Within r²SCAN, ZrSi2O6 (space group C2/c) (at 300 kelvin) is found to have a κ_lat (a axis) of 8.3 W m⁻¹ K⁻¹, a phonon thermal conductivity along b of 8.2 W m⁻¹ K⁻¹ and a κ_L,c of 12 W m⁻¹ K⁻¹. Ba2SiS4 (space group P21/m) (at 600 K) was studied in r2SCAN+rVV10, where its κ_lat (a axis) equals 0.63 W m⁻¹ K⁻¹, its phonon thermal conductivity along b equals 0.77 W m⁻¹ K⁻¹ and its κ_L,c equals 0.77 W m⁻¹ K⁻¹. Within r²SCAN, MgZnSnO4 (space group Imma) (at 600 kelvin) is found to have a κ_lat (a axis) of 8.5 W m⁻¹ K⁻¹, a phonon thermal conductivity along b of 11 W m⁻¹ K⁻¹ and a κ_L,c of 7.8 W m⁻¹ K⁻¹. CsCuO (space group Cmcm) (at 300 kelvin) was studied in r2SCAN+rVV10, where its lattice thermal conductivity κ_L equals 1.5 W m⁻¹ K⁻¹, its phonon thermal conductivity of the isotopically pure crystal equals 1.6 W m⁻¹ K⁻¹, its polycrystalline lattice thermal conductivity (100 nm grain size) equals 1.3 W m⁻¹ K⁻¹, its phonon thermal diffusivity D_ph equals 1.1 mm²/s, its heat capacity at constant volume (C_v) equals 1.44 MJ/(m³ K) and its anharmonic linewidth/frequency (heat-capacity-weighted, %) equals 5.2. NiPtGeO6 (space group P-31c) (at 300 kelvin) was studied in r2SCAN+U (remark: metallic, and in good metals electrons carry most of the heat; the lattice part leaves out scattering by electrons, so may be too high), where its κ_lat (a axis) equals 15 W m⁻¹ K⁻¹, its phonon thermal conductivity along b equals 15 W m⁻¹ K⁻¹ and its κ_L,c equals 8.3 W m⁻¹ K⁻¹. Ca4As2S (space group I-42d) (at 600 kelvin) was studied in r²SCAN, where its lattice thermal conductivity κ_L equals 1.1 W m⁻¹ K⁻¹, its phonon thermal conductivity of the isotopically pure crystal equals 1.1 W m⁻¹ K⁻¹, its polycrystalline lattice thermal conductivity (100 nm grain size) equals 1.1 W m⁻¹ K⁻¹, its phonon thermal diffusivity D_ph equals 0.67 mm²/s, its heat capacity at constant volume (C_v) equals 1.66 MJ/(m³ K) and its anharmonic linewidth/frequency (heat-capacity-weighted, %) equals 5.2. Within r2SCAN+U, MnCr2TeO8 (space group Cmmm) (at 300 kelvin) is found to have a lattice thermal conductivity κ_L of 37 W m⁻¹ K⁻¹, a phonon thermal conductivity of the isotopically pure crystal of 38 W m⁻¹ K⁻¹, a polycrystalline lattice thermal conductivity (100 nm grain size) of 19 W m⁻¹ K⁻¹, a phonon thermal diffusivity D_ph of 13 mm²/s, a heat capacity at constant volume (C_v) of 2.87 MJ/(m³ K) and an anharmonic linewidth/frequency (heat-capacity-weighted, %) of 0.61. AlWO4 (space group Cmmm) (at 300 kelvin) was studied in r2SCAN+U, where its κ_lat (a axis) equals 25 W m⁻¹ K⁻¹, its phonon thermal conductivity along b equals 20 W m⁻¹ K⁻¹ and its κ_L,c equals 18 W m⁻¹ K⁻¹. Within r2SCAN+rVV10, Pd3As2S8 (space group P-3m1) (at 600 kelvin) is found to have a κ_lat (a axis) of 1.1 W m⁻¹ K⁻¹, a phonon thermal conductivity along b of 1.1 W m⁻¹ K⁻¹ and a κ_L,c of 1.1 W m⁻¹ K⁻¹. GeSiO4 (space group P3121) (at 600 kelvin) was studied in r²SCAN, where its κ_lat (a axis) equals 2.1 W m⁻¹ K⁻¹, its phonon thermal conductivity along b equals 2.1 W m⁻¹ K⁻¹ and its κ_L,c equals 4.3 W m⁻¹ K⁻¹. Sc6TeO12 (space group R-3) (at 600 K) was studied in r²SCAN, where its lattice thermal conductivity κ_L equals 4.1 W m⁻¹ K⁻¹, its phonon thermal conductivity of the isotopically pure crystal equals 4.1 W m⁻¹ K⁻¹, its polycrystalline lattice thermal conductivity (100 nm grain size) equals 3.3 W m⁻¹ K⁻¹, its phonon thermal diffusivity D_ph equals 1.2 mm²/s, its heat capacity at constant volume (C_v) equals 3.35 MJ/(m³ K) and its anharmonic linewidth/frequency (heat-capacity-weighted, %) equals 4.2. Within r2SCAN+U, Cu2GaCrO4 (space group P-3m1) (at 300 kelvin) is found to have a lattice thermal conductivity κ_L of 40 W m⁻¹ K⁻¹, a phonon thermal conductivity of the isotopically pure crystal of 41 W m⁻¹ K⁻¹, a polycrystalline lattice thermal conductivity (100 nm grain size) of 17 W m⁻¹ K⁻¹, a phonon thermal diffusivity D_ph of 14 mm²/s, a heat capacity at constant volume (C_v) of 2.88 MJ/(m³ K) and an anharmonic linewidth/frequency (heat-capacity-weighted, %) of 1.1. Sr4SnS5 (space group I4) (at 300 kelvin) was studied in r2SCAN+rVV10, where its κ_lat (a axis) equals 2.2 W m⁻¹ K⁻¹, its phonon thermal conductivity along b equals 2.2 W m⁻¹ K⁻¹ and its κ_L,c equals 2.4 W m⁻¹ K⁻¹. Within r2SCAN+rVV10, BaAu2GeSe3S (space group P1) (at 300 kelvin) is found to have a κ_lat (a axis) of 1.4 W m⁻¹ K⁻¹, a phonon thermal conductivity along b of 0.84 W m⁻¹ K⁻¹ and a κ_L,c of 0.90 W m⁻¹ K⁻¹. Within r2SCAN+U, SrFe2(P2O7)2 (space group P-1) (at 300 kelvin) is found to have a lattice thermal conductivity κ_L of 2.6 W m⁻¹ K⁻¹, a phonon thermal conductivity of the isotopically pure crystal of 2.6 W m⁻¹ K⁻¹, a polycrystalline lattice thermal conductivity (100 nm grain size) of 2.2 W m⁻¹ K⁻¹, a phonon thermal diffusivity D_ph of 1.2 mm²/s, a heat capacity at constant volume (C_v) of 2.19 MJ/(m³ K) and an anharmonic linewidth/frequency (heat-capacity-weighted, %) of 2.3. Within r2SCAN+U, Ti2V4O9 (space group P-3c1) (at 600 K) is found to have a lattice thermal conductivity κ_L of 6.9 W m⁻¹ K⁻¹, a phonon thermal conductivity of the isotopically pure crystal of 7.0 W m⁻¹ K⁻¹, a polycrystalline lattice thermal conductivity (100 nm grain size) of 5.1 W m⁻¹ K⁻¹, a phonon thermal diffusivity D_ph of 1.9 mm²/s, a heat capacity at constant volume (C_v) of 3.72 MJ/(m³ K) and an anharmonic linewidth/frequency (heat-capacity-weighted, %) of 2.4. Within r²SCAN, rhombohedral Ca3SiO5 (space group R3m) (at 300 K) is found to have a lattice thermal conductivity κ_L of 2.8 W m⁻¹ K⁻¹, a phonon thermal conductivity of the isotopically pure crystal of 2.9 W m⁻¹ K⁻¹, a polycrystalline lattice thermal conductivity (100 nm grain size) of 2.5 W m⁻¹ K⁻¹, a phonon thermal diffusivity D_ph of 1.2 mm²/s, a heat capacity at constant volume (C_v) of 2.28 MJ/(m³ K) and an anharmonic linewidth/frequency (heat-capacity-weighted, %) of 2.7. Within r²SCAN, Sr2ZnUO6 (space group P21/c) (at 300 kelvin) is found to have a κ_lat (a axis) of 2.6 W m⁻¹ K⁻¹, a phonon thermal conductivity along b of 2.4 W m⁻¹ K⁻¹ and a κ_L,c of 2.7 W m⁻¹ K⁻¹. Within r²SCAN, CuRhSnSe4 (space group Imma) (at 300 kelvin) is found to have a κ_lat (a axis) of 4.5 W m⁻¹ K⁻¹, a phonon thermal conductivity along b of 5.2 W m⁻¹ K⁻¹ and a κ_L,c of 4.7 W m⁻¹ K⁻¹. Within r2SCAN+U, murdochite-type Mg6MnO8 (at 300 kelvin) is found to have a lattice thermal conductivity κ_L of 17 W m⁻¹ K⁻¹, a phonon thermal conductivity of the isotopically pure crystal of 17 W m⁻¹ K⁻¹, a polycrystalline lattice thermal conductivity (100 nm grain size) of 10 W m⁻¹ K⁻¹, a phonon thermal diffusivity D_ph of 5.5 mm²/s, a heat capacity at constant volume (C_v) of 3.07 MJ/(m³ K) and an anharmonic linewidth/frequency (heat-capacity-weighted, %) of 0.88. Within r²SCAN, SiC (space group P63mc) (at 600 K) is found to have a lattice thermal conductivity κ_L of 140 W m⁻¹ K⁻¹, a phonon thermal conductivity of the isotopically pure crystal of 150 W m⁻¹ K⁻¹, a polycrystalline lattice thermal conductivity (100 nm grain size) of 61 W m⁻¹ K⁻¹, a phonon thermal diffusivity D_ph of 42 mm²/s, a heat capacity at constant volume (C_v) of 3.33 MJ/(m³ K) and an anharmonic linewidth/frequency (heat-capacity-weighted, %) of 0.37. Ca3Cu2Zn2P4 (space group P-3m1) (at 600 kelvin) was studied in r²SCAN, where its lattice thermal conductivity κ_L equals 2.8 W m⁻¹ K⁻¹, its phonon thermal conductivity of the isotopically pure crystal equals 2.9 W m⁻¹ K⁻¹, its polycrystalline lattice thermal conductivity (100 nm grain size) equals 2.3 W m⁻¹ K⁻¹, its phonon thermal diffusivity D_ph equals 1.3 mm²/s, its heat capacity at constant volume (C_v) equals 2.18 MJ/(m³ K) and its anharmonic linewidth/frequency (heat-capacity-weighted, %) equals 4.1. LaSF (lanthanum fluorosulfide) (space group P63/mmc) (at 600 kelvin) was studied in r²SCAN, where its κ_lat (a axis) equals 2.3 W m⁻¹ K⁻¹, its phonon thermal conductivity along b equals 2.3 W m⁻¹ K⁻¹ and its κ_L,c equals 1.7 W m⁻¹ K⁻¹. MgGa2SnN4 (space group I-42m) (at 600 kelvin) was studied in r²SCAN, where its κ_lat (a axis) equals 29 W m⁻¹ K⁻¹, its phonon thermal conductivity along b equals 29 W m⁻¹ K⁻¹ and its κ_L,c equals 31 W m⁻¹ K⁻¹. NiAlS2 (space group I212121) (at 600 K) was studied in r²SCAN, where its lattice thermal conductivity κ_L equals 1.9 W m⁻¹ K⁻¹, its phonon thermal conductivity of the isotopically pure crystal equals 1.9 W m⁻¹ K⁻¹, its polycrystalline lattice thermal conductivity (100 nm grain size) equals 1.4 W m⁻¹ K⁻¹, its phonon thermal diffusivity D_ph equals 0.83 mm²/s, its heat capacity at constant volume (C_v) equals 2.24 MJ/(m³ K) and its anharmonic linewidth/frequency (heat-capacity-weighted, %) equals 4.9. Within r²SCAN, Hf3N4 (hafnium(IV) nitride) (space group C2/m) (at 600 kelvin) is found to have a lattice thermal conductivity κ_L of 6.0 W m⁻¹ K⁻¹, a phonon thermal conductivity of the isotopically pure crystal of 6.1 W m⁻¹ K⁻¹, a polycrystalline lattice thermal conductivity (100 nm grain size) of 4.6 W m⁻¹ K⁻¹, a phonon thermal diffusivity D_ph of 2.1 mm²/s, a heat capacity at constant volume (C_v) of 2.91 MJ/(m³ K) and an anharmonic linewidth/frequency (heat-capacity-weighted, %) of 3.4. BeSiSb2 (space group I-42d) (at 600 kelvin) was studied in r2SCAN+rVV10, where its κ_lat (a axis) equals 33 W m⁻¹ K⁻¹, its phonon thermal conductivity along b equals 33 W m⁻¹ K⁻¹ and its κ_L,c equals 31 W m⁻¹ K⁻¹. Within r²SCAN, Mg2SnGeP4 (space group I-4) (at 600 kelvin) is found to have a κ_lat (a axis) of 8.0 W m⁻¹ K⁻¹, a phonon thermal conductivity along b of 8.0 W m⁻¹ K⁻¹ and a κ_L,c of 8.8 W m⁻¹ K⁻¹. Within r²SCAN, GaRhO3 (space group R-3) (at 600 kelvin) is found to have a κ_lat (a axis) of 8.9 W m⁻¹ K⁻¹, a phonon thermal conductivity along b of 8.9 W m⁻¹ K⁻¹ and a κ_L,c of 7.7 W m⁻¹ K⁻¹. UVSe3 (space group Pnma) (at 600 K) was studied in r²SCAN, where its κ_lat (a axis) equals 1.1 W m⁻¹ K⁻¹, its phonon thermal conductivity along b equals 0.93 W m⁻¹ K⁻¹ and its κ_L,c equals 0.74 W m⁻¹ K⁻¹. Within r2SCAN+rVV10, CdZn4Te5 (space group P3m1) (at 300 K) is found to have a lattice thermal conductivity κ_L of 5.8 W m⁻¹ K⁻¹, a phonon thermal conductivity of the isotopically pure crystal of 6.0 W m⁻¹ K⁻¹, a polycrystalline lattice thermal conductivity (100 nm grain size) of 3.1 W m⁻¹ K⁻¹, a phonon thermal diffusivity D_ph of 4.3 mm²/s, a heat capacity at constant volume (C_v) of 1.36 MJ/(m³ K) and an anharmonic linewidth/frequency (heat-capacity-weighted, %) of 1.4. Within r2SCAN+rVV10, BaSrMgAs2 (space group Cmc21) (at 600 kelvin) is found to have a lattice thermal conductivity κ_L of 1.1 W m⁻¹ K⁻¹, a phonon thermal conductivity of the isotopically pure crystal of 1.1 W m⁻¹ K⁻¹, a polycrystalline lattice thermal conductivity (100 nm grain size) of 0.85 W m⁻¹ K⁻¹, a phonon thermal diffusivity D_ph of 0.79 mm²/s, a heat capacity at constant volume (C_v) of 1.35 MJ/(m³ K) and an anharmonic linewidth/frequency (heat-capacity-weighted, %) of 3.8.